First-principles data

α-cristobalite SiO2(101) with 4.9 single silanols per nm², surface O atom (bonded to Si, and to Mg of the adsorbate; 0.3 Å below the adsorbate-free surface's top heavy atom) beside the adsorbed product of the step O-Mg(C5H5)* + O3 → O-Mg(C5H5O3)* (earlier: MgCp2 binds at O-H and loses Cp as CpH), coverage 0.61 per nm² by PBEsol ΔSCF on r²SCAN+rVV10 geometries (remark: its lab check passed, but had no case like this; the product may have lower forms) -> O 1s BE (vs. E_vac of the adsorbate-free surface, one-point calibration to experiment) 535.78 eV, O 1s relative binding energy (substrate line set to zero) -2.16 eV
hexagonal La2O3(0001) hydroxylated to 10.0 OH groups/nm², surface O atom (bonded to H and 2 La, and to Zr of the adsorbate; donating an H bond to O; 0.1 Å below the adsorbate-free surface's top heavy atom) beside the adsorbed product of the step O-H* + O-Zr(C5H5)(NMe2)2* → (O)2Zr(C5H5)(NMe2)* + HNMe2 (earlier: ZrCp(NMe2)3 binds at O-H and loses NMe2 as HNMe2), adsorbate coverage of 0.83 per nm² by r²SCAN ΔSCF on r²SCAN+rVV10 geometries (remark: its lab check passed, but had no case like this; one of several forms of this termination; the surface is metastable, as it has a lower form; the product may have lower forms; a little less sure, as it converged slowly) -> O 1s BE (vs. E_vac of the adsorbate-free surface, one-point calibration to experiment) 534.63 eV
bare MgO (100) substrate, surface O atom (bonded to 4 Mg, and to C of the adsorbate; 0.3 Å above the adsorbate-free surface's top heavy atom) beside intact adsorbed hexafluorobutadiene, adsorbate coverage of 0.71 per nm² by HSE06 ΔSCF on r²SCAN+rVV10 geometries (remark: its lab check passed, but had no case like this; at best metastable, as a reacted form is lower) -> O 1s BE (vs. E_vac of the adsorbate-free surface, one-point calibration to experiment) 537.02 eV, O 1s relative binding energy (substrate line set to zero) 3.32 eV
hydroxylated α-Al2O3 (0001) facet with bridge-bonded OH at a surface concentration of 15.3/nm², O atom (in a molecule with no bond to the surface; bonded to H and O; accepting an H bond from O) of intact adsorbed H2O2, adsorbate coverage of 0.73 per nm² by HSE06 ΔSCF on r²SCAN+rVV10 geometries (remark: less sure, as electrons probably drifted into a level that the hole pulls down) -> O 1s BE (vs. E_vac of the adsorbate-free surface, one-point calibration to experiment) 539.09 eV, O 1s relative binding energy (substrate line set to zero) 4.93 eV
amorphous InGaZnO4 with 6.9 OH groups/nm², surface O atom (bonded to H and Ga, and to Zn of the adsorbate; donating an H bond to O; level with the adsorbate-free surface's top heavy atom) beside intact adsorbed ZnEt2, adsorbate coverage of 0.43 per nm² by HSE06 ΔSCF on r²SCAN+rVV10 geometries (remark: its lab check passed, but had no case like this; one small patch, and a learned potential made the glass; the surface is metastable, as it has a lower form) -> O 1s BE (vs. E_vac of the adsorbate-free surface, one-point calibration to experiment) 536.72 eV, O 1s relative binding energy (substrate line set to zero) 2.19 eV
clean Y2O3(111) (bixbyite, space group Ia-3), surface O atom (bonded to H and 3 Y; 0.2 Å above the adsorbate-free surface's top heavy atom) beside reacted HCOOH (split into CHO2 (on Y) and H (on O)), adsorbate coverage of 0.52 per nm² by HSE06 ΔSCF on r²SCAN+rVV10 geometries (remark: its lab check passed, but had no case like this; other products may be lower) -> O 1s BE (vs. E_vac of the adsorbate-free surface, one-point calibration to experiment) 536.50 eV, O 1s relative binding energy (substrate line set to zero) 2.75 eV
HfO2(-111) (monoclinic, hydroxylated, 2.3 terminal OH nm⁻² + 2.3 bridging OH nm⁻²), surface O atom (bonded to 3 Hf, and to Al of the adsorbate; 1.4 Å below the adsorbate-free surface's top heavy atom) beside intact adsorbed AlHMe2, adsorbate coverage of 0.76 per nm² by PBEsol ΔSCF on r²SCAN+rVV10 geometries (remark: its lab check passed, but had no case like this; a bond of the surface opens) -> O 1s BE (vs. E_vac of the adsorbate-free surface, one-point calibration to experiment) 535.28 eV, O 1s relative binding energy (substrate line set to zero) -0.07 eV
hydroxylated β-Ga2O3(010) at a terminal OH coverage of 5.8 nm⁻² and a bridging OH coverage of 5.8 nm⁻², surface O atom (bonded to 2 Ga, and to Ga of the adsorbate; 1.7 Å below the adsorbate-free surface's top heavy atom; one of 2 alike) beside the adsorbed product of the step O-H* + O-GaEt2* → (O)2GaEt* + C2H6 (earlier: GaEt3 binds at O-H and loses Et as C2H6), adsorbate coverage of 0.73 per nm² by HSE06 ΔSCF on r²SCAN+rVV10 geometries (remark: its lab check passed, but had no case like this; the product may have lower forms) -> O 1s BE (vs. E_vac of the adsorbate-free surface, one-point calibration to experiment) 535.63 eV, O 1s relative binding energy (substrate line set to zero) -0.12 eV
bare (10-10)-oriented β-Si3N4 surface, O atom (bonded to C, and to Si of the surface) of intact adsorbed acetic acid, adsorbate coverage of 0.76 per nm² by r²SCAN ΔSCF on r²SCAN+rVV10 geometries (remark: its lab check passed, but had no case like this; at best metastable, as a reacted form is lower; a bond of the surface opens) -> O 1s BE (vs. E_vac of the adsorbate-free surface, one-point calibration to experiment) 536.88 eV
anatase TiO2(101) fluorinated to 5.2 terminal and 5.2 bridging F per nm², surface O atom (bonded to 2 Ti; 3.5 Å below the adsorbate-free surface's top heavy atom) beside intact adsorbed acetylacetone (enol), adsorbate coverage of 0.86 per nm² by r²SCAN ΔSCF on r²SCAN+rVV10 geometries (remark: its lab check passed, but had no case like this; a bond of the surface opens) -> O 1s BE (vs. E_vac of the adsorbate-free surface, one-point calibration to experiment) 537.00 eV, O 1s relative binding energy (substrate line set to zero) -0.34 eV, initial-state term of ΔEB(O 1s) relative to the substrate line -0.31 eV, screening component of the substrate-referenced oxygen 1s binding-energy shift -0.03 eV
monoclinic HfO2(010) between TiN(001) electrodes with 7.5 more O per nm², O atom (bonded to 1 H at 0.99 Å, 1 Ti at 2.04 Å and 2 Hf at 2.25 to 2.51 Å; bonded to the added H; 2.2 Å into the monoclinic HfO2(010) from the electrode's outer plane) at interstitial H (2.1 Å into the monoclinic HfO2(010) from the electrode's outer plane) in a stack by LAK ΔSCF on r²SCAN geometries (remark: atoms' shifts narrowly missed their lab check; one small model of the interface; the oxide's binding energies are probably too high) -> O 1s XPS peak position in binding energy (EF = 0, calibrated to one measured peak) 531.25 eV
bare GaN (10-10) substrate, O atom (bonded to C, and to Ga of the surface; one of 2 alike) of intact adsorbed CO2, adsorbate coverage of 1.01 per nm² by PBEsol ΔSCF on r²SCAN+rVV10 geometries (remark: its lab check passed, but had no case like this) -> O 1s BE (vs. E_vac of the adsorbate-free surface, one-point calibration to experiment) 536.62 eV